Q: What does optB88-vdW//rev-vdW-DF2 give for ligand dissociation (Al(CH3CH(CH2)CH3)3Cl* → Al(CH3CH(CH2)CH3)2Cl* + CH3CH(CH2)CH3*) on the Al/Co termination of CoAl(110) (remark: the same calculation in rev-vdW-DF2 missed its lab check; an earlier saddle may be higher)?
A: The activation energy (Ea) relative to the adsorbed reactant state is 0.59 eV.

Task: estimate the optB88-vdW//rev-vdW-DF2 result for the reaction H2* → 2 H* on Ni-terminated δ-Ni2Si(100) (axes b < a < c) (remark: the same calculation in rev-vdW-DF2 missed its lab check).
Answer: activation energy (Ea) relative to the adsorbed reactant state 0.48 eV and apparent activation energy relative to the gas-phase reactant -0.04 eV

Q: What does RPBE//rev-vdW-DF2 give for the reaction cyclo[CH(SiI3)CHCHCHCH]* → cyclo[CH(SiI2)CHCHCHCH]* + I* on Co/Si-terminated CoSi(100) (remark: the barrier may be too low, as DFT didn't follow the whole path)?
A: The activation energy (Ea) relative to the adsorbed reactant state is 0.23 eV and the apparent activation energy relative to the gas-phase reactant is -0.05 eV.

Q: What does RPBE//rev-vdW-DF2 give for the reaction Ru(C2H5)Cp(CO)2* → RuCp(CO)2* + C2H5* on Ru(0001) precovered with 5.0 O per nm² (1.59 nm² cell) (remark: the reactant is unbound in this method, so this means little)?
A: The activation energy (Ea) relative to the adsorbed reactant state is 0.97 eV.

Q: What does optB88-vdW//rev-vdW-DF2 give for the reaction CH2NH2* → CH2* + NH2* on Mo(321) (remark: the same calculation in rev-vdW-DF2 missed its lab check)?
A: The activation energy (Ea) relative to the adsorbed reactant state is 0.68 eV.

Task: estimate the rev-vdW-DF2 result for the reaction Al(N(CH3)2)I2* → AlI2* + N(CH3)2* on Al-terminated θ-CuAl2(001) (remark: this method missed its lab check).
Answer: activation energy (Ea) relative to the adsorbed reactant state 0.89 eV and apparent activation energy relative to the gas-phase reactant -1.53 eV

Task: estimate the optB88-vdW//rev-vdW-DF2 result for the reaction CH3NC(CH3)(O)NCH3* → CH3NC(CH3)O* + CH3N* on Ni(111) (remark: the same calculation in rev-vdW-DF2 missed its lab check).
Answer: activation energy (Ea) relative to the adsorbed reactant state 0.26 eV

Q: What does RPBE//rev-vdW-DF2 give for the reaction SiH3SiH* → SiH3* + SiH* on Si-terminated TiSi(210) (axes b < c < a)?
A: The activation energy (Ea) relative to the adsorbed reactant state is 0.52 eV.

Q: What does r²SCAN+rVV10//rev-vdW-DF2 give for the reaction Si2H6* → 2 SiH3* on Si/Ti-terminated C54-TiSi2(131) (axes a < b < c) (remark: the same calculation in rev-vdW-DF2 missed its lab check)?
A: The activation energy (Ea) relative to the adsorbed reactant state is 0.74 eV and the apparent activation energy relative to the gas-phase reactant is -1.02 eV.

Q: What does optB88-vdW//rev-vdW-DF2 give for the reaction cyclo[CH2CH2CHCHCH]* → CpH* + H* on Si-terminated PtSi(011) (axes b < a < c) (remark: the same calculation in rev-vdW-DF2 missed its lab check)?
A: The activation energy (Ea) relative to the adsorbed reactant state is 0.90 eV.

Task: estimate the optB88-vdW//rev-vdW-DF2 result for SiClN(C(CH3)(NCH3))(CH3)(a) fragmentation to SiN(C(CH3)(NCH3))(CH3)(a) + Cl(a) on (111)-oriented NiSi2 with a terminating layer of Si (remark: the same calculation in rev-vdW-DF2 missed its lab check).
Answer: activation energy (Ea) relative to the adsorbed reactant state 0.57 eV

Task: estimate the r²SCAN+rVV10//rev-vdW-DF2 result for the dissociation of adsorbed Ta(NH)Br4 to adsorbed TaBr4 and NH on N-terminated ε-TaN(10-11) (remark: the same calculation in rev-vdW-DF2 missed its lab check; the barrier may be too low, as DFT didn't follow the whole path).
Answer: activation energy (Ea) relative to the adsorbed reactant state 1.13 eV

Task: estimate the optB88-vdW//rev-vdW-DF2 result for the surface dissociation step N2H4(ad) → 2 NH2(ad) on TiN(100), N/Ti termination (remark: the same calculation in rev-vdW-DF2 missed its lab check).
Answer: activation energy (Ea) relative to the adsorbed reactant state 0.35 eV and apparent activation energy relative to the gas-phase reactant -0.78 eV

Q: What does rev-vdW-DF2 give for Mo–Cl bond scission in MoCl* to give Mo* and Cl* on Si-terminated hexagonal MoSi2(10-11) (remark: this method missed its lab check)?
A: The activation energy (Ea) relative to the adsorbed reactant state is 1.31 eV.

Q: What does rev-vdW-DF2 give for RuSi(110) (CsCl type, Ru/Si-terminated): cyclo[CH2CH2CH2CH2CH2]* → cyclo[CH2CH2CH2CH2CH]* + H* (remark: this method missed its lab check)?
A: The activation energy (Ea) relative to the adsorbed reactant state is 1.04 eV and the apparent activation energy relative to the gas-phase reactant is 0.48 eV.

Task: estimate the r²SCAN+rVV10//rev-vdW-DF2 result for the dissociation of adsorbed CH3NH2 into adsorbed CH3 and NH2 on the Al-terminated RuAl(100) surface (remark: the same calculation in rev-vdW-DF2 missed its lab check; the program warned about an electronic state).
Answer: activation energy (Ea) relative to the adsorbed reactant state 1.93 eV

Task: estimate the RPBE//rev-vdW-DF2 result for the reaction Ir(cod)(Cp)* → Ir(cod)* + (Cp)* on Ir(111) (cod: 1,5-cyclooctadiene) (remark: the saddle is mainly another motion than the bond's breaking; the reactant is unbound in this method, so this means little).
Answer: activation energy (Ea) relative to the adsorbed reactant state 1.25 eV

Task: estimate the RPBE//rev-vdW-DF2 result for the elementary step SiFCH3* → CH3* + SiF* on Si-terminated IrSi(011) (b < a < c setting).
Answer: activation energy (Ea) relative to the adsorbed reactant state 0.92 eV

Task: estimate the RPBE//rev-vdW-DF2 result for the reaction SiCl4* → SiCl3* + Cl* on Rh(211) (remark: the saddle is mainly another motion than the bond's breaking; further bonds break past the saddle; the reactant is unbound in this method, so this means little).
Answer: activation energy (Ea) relative to the adsorbed reactant state 0.18 eV

Task: estimate the optB88-vdW//rev-vdW-DF2 result for the *Si(CH3)(OC(CH3)(CHC(CH3)(O))) → *SiOC(CH3)(CHC(CH3)(O)) + *CH3 step on copper (111) (remark: the same calculation in rev-vdW-DF2 missed its lab check).
Answer: activation energy (Ea) relative to the adsorbed reactant state 1.48 eV

Q: What does optB88-vdW//rev-vdW-DF2 give for dissociation of adsorbed SiH3N(CH3)2 into adsorbed SiH2N(CH3)2 and an adsorbed H atom on Si-terminated MnP-type RhSi(011) (axes b < a < c) (remark: the same calculation in rev-vdW-DF2 missed its lab check; it probably has a faster way to split)?
A: The activation energy (Ea) relative to the adsorbed reactant state is 0.07 eV and the apparent activation energy relative to the gas-phase reactant is -1.63 eV.

Task: estimate the rev-vdW-DF2 result for HCO_ads → CO_ads + H_ads on aluminum-terminated Al3Ta(110) (remark: this method missed its lab check).
Answer: activation energy (Ea) relative to the adsorbed reactant state 1.06 eV

Task: estimate the r²SCAN+rVV10//rev-vdW-DF2 result for the reaction cyclo[CH(SiCl)CHCHCHCH]* → cyclo[CH(Si)CHCHCHCH]* + Cl* on Si-terminated Mo3Si(110) (remark: the same calculation in rev-vdW-DF2 missed its lab check).
Answer: activation energy (Ea) relative to the adsorbed reactant state 0.68 eV

Q: What does optB88-vdW//rev-vdW-DF2 give for CH3C(CH)NH2_ads → CH3C(CH)NH_ads + H_ads on silicon-terminated CoSi2(111) (remark: the same calculation in rev-vdW-DF2 missed its lab check)?
A: The activation energy (Ea) relative to the adsorbed reactant state is 0.88 eV.

Task: estimate the rev-vdW-DF2 result for the reaction Al(acac)Cl2* → Al(acac)Cl* + Cl* on Al/Ir-terminated IrAl(110) (acac: acetylacetonate) (remark: this method missed its lab check).
Answer: activation energy (Ea) relative to the adsorbed reactant state 0.35 eV and apparent activation energy relative to the gas-phase reactant -1.46 eV

Q: What does optB88-vdW//rev-vdW-DF2 give for the reaction CH3CCHCCH2* → CH2CCHCCH2* + H* on Al/Sc-terminated Al3Sc(111) (remark: the same calculation in rev-vdW-DF2 missed its lab check)?
A: The activation energy (Ea) relative to the adsorbed reactant state is 0.88 eV.

Q: What does rev-vdW-DF2 give for the reaction Al(iPr-amd)Cl* → Al(iPr-amd)* + Cl* on Al/Ni-terminated NiAl(110) (iPr-amd: N,N'-diisopropylacetamidinate) (remark: this method missed its lab check)?
A: The activation energy (Ea) relative to the adsorbed reactant state is 0.40 eV.

Q: What does RPBE//rev-vdW-DF2 give for the surface reaction cyclo[CH2CH2CH2CH2CH2](ads) → cyclo[CH2CH2CH2CH2CH](ads) + H(ads) on RhAl(110) with mixed Al/Rh termination (remark: the reactant is unbound in this method, so this means little)?
A: The activation energy (Ea) relative to the adsorbed reactant state is 1.04 eV.

Q: What does r²SCAN+rVV10//rev-vdW-DF2 give for the reaction Al(CH3)3Cl* → Al(CH3)2Cl* + CH3* on Co(0001) (remark: the same calculation in rev-vdW-DF2 missed its lab check; a bond is so stretched that an adsorbate may be little more than its pieces; a reactant or product has no intact minimum)?
A: The activation energy (Ea) relative to the adsorbed reactant state is 0.07 eV.